Simulation summary

At the r²SCAN ΔSCF on r²SCAN+rVV10 geometries level, a surface Ti atom (bonded to 5 O, and to O of the adsorbate; 1.6 Å below the adsorbate-free surface's top heavy atom) beside intact adsorbed MeCHO on hydroxylated (001) face of anatase-phase TiO₂ bearing 4.7 terminal OH groups per square nanometer (adsorbate coverage of 0.78 per nm²) (remark: the real surface's full reconstruction is left out; at best metastable, as a reacted form is lower; less sure for a transition metal in a compound) shows a ΔBE(Ti 2p3/2) vs. the substrate peak of -0.05 eV, an initial-state part of BE(Ti 2p3/2) − BE(substrate Ti 2p3/2) of -0.20 eV and a ΔBE_final(Ti 2p3/2) vs. substrate peak of 0.15 eV.